Q: What does r²SCAN+rVV10 give for the band of the antisymmetric Si-O stretch of O bonded to two Si (the higher in wavenumber of 2 such; one mode per cell) on α-cristobalite SiO2(101) with 2.4 OSiMe3 and 2.4 OH per nm² (1.6 nm² cell) (remark: not checked against measurements; one of several forms of this termination)?
A: The infrared intensity (per cell, field normal to the surface) is 580 km/mol.

Task: estimate the DFT (PBEsol) result for the band of the symmetric N-H stretch of weakly hydrogen-bonded NH2 bonded to Si (9 modes per cell) on β-Si3N4(0001) with surface densities of 6.0 nm⁻² for NH2 and 6.0 nm⁻² for NH (1.5 nm² cell) (remark: not checked against measurements; rough, from few k-points).
Answer: infrared intensity (per cell, summed over both in-plane directions) 2000 km/mol

Task: estimate the DFT (PBEsol) result for the band of the symmetric Si-C stretch of CH3 bonded to Si (one mode per cell) at the reacting site after the step SiMe3(NMe2) → SiMe3* + NMe2* on clean silicon (100) surface with p(2×2) dimer buckling (1.2 nm² cell) (remark: not checked against measurements; the product may have lower forms).
Answer: infrared intensity (per cell, field normal to the surface) 2.8 km/mol